Ag2CaCl4 (C2/m), on the lattice of Ag2CaBr4
functional: DD-r2SCANH
computed bandgap: 5.4 eV

Zn3Be2SSe4 (No. 160)
functional: HSE
computed bandgap: 3.1 eV

chalcopyrite-type ZnGeP2, +3% uniaxial strain along [110], other dimensions held
functional: HSE
computed bandgap: 1.9 eV
measured: unstrained ZnGeP2 (I-42d): band gap = 2.2 eV

Sr3Ta2TiO9 (P-3m1), -1.6% uniaxial strain along [11-20]
functional: GGA-PBEsol
computed bandgap: 0.0 eV

SnMg6O8 (No. 225), +1.5% biaxial strain in the (001) plane, other dimensions held
functional: optB88-vdW
computed bandgap: 3.8 eV

Zr5Hf3C4S2O2 (No. 6)
functional: r²SCAN
computed bandgap: 0.0 eV

V3Te2Se4 (Cm), -1% uniaxial strain along [010]
functional: r2SCAN+D3(BJ)
computed bandgap: 0.0 eV

BiZnP (No. 156)
functional: HSE12
computed bandgap: 0.0 eV

Sn2Cu3Ni3 (No. 47)
functional: r²SCAN
computed bandgap: 0.0 eV

Pd2BaS4 (No. 11), -1.6% biaxial strain in the (001) plane
functional: GLLB-SC
computed bandgap: 1.5 eV

stannite-type HgCu2SiTe4, +2% uniaxial strain along [100]
functional: HSE
computed bandgap: 0.8 eV

Pt4Hf2Mg2SbAs3 (No. 5), -2.4% biaxial strain in the (001) plane, other dimensions held
functional: HSE
remark: doubtful: the gap is so narrow that the bands may be crossed or inverted
computed bandgap: 0.1 eV

AlB2-type MnB2 (No. 191), +1.12% shear strain between [1-100] and [0001]
functional: HSE
computed bandgap: 0.0 eV
measured: unstrained MnB2 (P6/mmm): band gap = 0 eV (a metal, no gap)

CrB (No. 194)
functional: PBEsol+DMFT
computed bandgap: 0.0 eV
measured: CrB (orthorhombic, Bf type, Cmcm): band gap = 0 eV (metallic, no gap)

Cu2Ni5Ru (No. 187), at 10 GPa
functional: GGA-PBEsol
computed bandgap: 0.0 eV

TiHf2Se3Te3 (No. 156)
functional: LDA
computed bandgap: 0.0 eV

GeH3Cl (No. 36), at 1 GPa
functional: HSE06+D3
computed bandgap: 6.0 eV

InS (P41212)
functional: DD-RSH-CAM
computed bandgap: 3.2 eV
measured: InS (β, orthorhombic, Pnnm): band gap = 2.07 eV (indirect)

AlSc2BN4 (No. 6)
functional: HSE
computed bandgap: 3.2 eV

CO2-III, at 4 GPa
functional: HSE06+D3
computed bandgap: 8.6 eV

Zn3Hg2MgS6 (No. 8)
functional: HSE06@PBE
computed bandgap: 2.0 eV

Pb3Cd3Se2Te4 (No. 8), on the lattice of Cd3Hg3Se2Te4
functional: optPBE-vdW
computed bandgap: 0.7 eV

K2ZrTiO6 (Cm), +1.6% uniaxial strain along [100]
functional: GW (G0W0 from r2SCAN)
computed bandgap: 4.4 eV

SrCa2Al4O9 (R32)
functional: GW (G0W0 from PBE)
computed bandgap: 5.0 eV